{"formula": "BaO", "sg": "P63/mmc", "xc": "r2SCAN meta-GGA", "magnetic moment [μB per atom]": 0.00}
{"formula": "Ta2NbPd2", "sg": "I4/mmm, No. 139", "xc": "r2SCAN meta-GGA", "magnetic moment [μB per atom]": 0.00}
{"formula": "Y2AlSi3", "sg": "P6/mmm, No. 191", "xc": "DFT (PBEsol)", "magnetic moment [μB per atom]": 0.00}
{"formula": "LiMg4Au5Ge5", "sg": "I-4", "xc": "r2SCAN meta-GGA", "magnetic moment [μB per atom]": 0.00}